Computed values

* HgMg3Te3Se (space group R3m): PBEsol (remark: doubtful) static ε$_{r}$ 10.9